Calculated properties

SrTiO₃ (100) covered by Cu₂ZnGeSe₄ (001) by r2SCAN+rVV10 -> ideal work of separation 0.918 J m-2, shortest interatomic distance across the interface 1.92 Å, interface dipole -0.201 eV
rhombohedral LaAlO₃ (11-20) covered by LuIr₂ (110) by r2SCAN+rVV10 (remark: this method failed a lab check: work of separation) -> ideal work of separation 2.11 J m-2
ZnSe (110) covered by AlF₃ (10-14) by r2SCAN+rVV10 -> ideal work of separation 0.534 J m-2, shortest interatomic distance across the interface 2.08 Å, interface dipole 1.84 eV
Pb₃O₄ (110) covered by Cs₂PtCl₆ (111) by r2SCAN+rVV10 -> ideal work of separation 0.358 J m-2, shortest interatomic distance across the interface 3.15 Å, interface dipole -0.218 eV
Li₂PdO₂ (011) covered by Ag (111) by r2SCAN+rVV10 (remark: this method failed a lab check: work of separation) -> ideal work of separation 0.802 J m-2
stack of two NbOBr₂ monolayers by r2SCAN+rVV10 -> W_sep 0.229 J m-2, shear stiffness per unit area 19.8 GPa/nm, z_min(upper-layer nuclei) − z_max(lower-layer nuclei) 2.56 Å
InGaSb₂ (100) [zincblende (110)] covered by cubic La₂O₃ (110) by r2SCAN+rVV10 -> ideal work of separation 0.524 J m-2, shortest interatomic distance across the interface 2.09 Å, interface dipole -1.53 eV
Fm-3m LaSe(100) on Fm-3m GeTe(100), fit 2 by r2SCAN+rVV10 (remark: this method failed a lab check: work of separation) -> ideal work of separation 0.974 J m-2
TiO₂ (110) [P4₂/mnm] covered by HfPdSn (110) by r2SCAN+rVV10 -> ideal work of separation 2.14 J m-2, shortest interatomic distance across the interface 1.94 Å, interface dipole -0.586 eV
CuAlTe₂ (110) covered by ScNiBi (110) by r2SCAN+rVV10 -> ideal work of separation 1.71 J m-2, shortest interatomic distance across the interface 2.45 Å, interface dipole -0.280 eV
CaMg₂N₂ (0001) covered by CaCN₂ (11-20) by r2SCAN+rVV10 -> ideal work of separation 0.981 J m-2, shortest interatomic distance across the interface 2.22 Å, interface dipole -0.230 eV
WSe₂ (0001) covered by Mg₂Sn (111) by r2SCAN+rVV10 -> ideal work of separation 0.365 J m-2, shortest interatomic distance across the interface 2.88 Å, interface dipole -0.390 eV
PtIn₂ (111) covered by Nb (110) by r2SCAN+rVV10 -> ideal work of separation 2.59 J m-2, shortest interatomic distance across the interface 2.71 Å, ΔΦ (Nb relative to PtIn₂) 0.408 eV
AlN (10-10) covered by ZnTe (100) by r2SCAN+rVV10 -> ideal work of separation 0.843 J m-2, shortest interatomic distance across the interface 1.98 Å, interface dipole 0.416 eV
Fm-3m ZrO2(110) on F-43m ZnSe(110) by r2SCAN+rVV10 -> ideal work of separation 0.627 J m-2, shortest interatomic distance across the interface 1.90 Å, interface dipole -0.940 eV
CsAgO (110) covered by Hf₅Te₄ (110) by r2SCAN+rVV10 (remark: this method failed a lab check: work of separation) -> ideal work of separation 0.875 J m-2